Calculated properties

We ran r²SCAN on Hf₄Ru₅In (No. 166) and found that its shear modulus G is 102 GPa and its Young's modulus of elasticity is 263 GPa.
We ran r²SCAN on ordered Ga₀.₅Al₀.₅P (No. 115) and found that its shear modulus G is 54 GPa and its Young's modulus of elasticity is 136 GPa.
When TlLuS₂ (No. 166) is calculated with r²SCAN, the shear modulus G is 31 GPa and the Young's modulus of elasticity is 78 GPa.
We ran r²SCAN on Sc₄BiSe₂ (No. 63) and found that its shear modulus G is 34 GPa and its Young's modulus of elasticity is 88 GPa.
We ran r2SCAN+U+rVV10 on LiCrGeO4 (P4322) and found that its shear modulus G is 88 GPa and its Young's modulus of elasticity is 221 GPa.
When RuIn3 (P42/mnm) is calculated with r2SCAN+rVV10, the shear modulus G is 55 GPa and the Young's modulus of elasticity is 140 GPa.
When Sc₂Ni (No. 227) is calculated with r²SCAN, the shear modulus G is 31 GPa and the Young's modulus of elasticity is 83 GPa.
When La₃Sn₂O (No. 62) is calculated with r²SCAN, the shear modulus G is 26 GPa and the Young's modulus of elasticity is 66 GPa.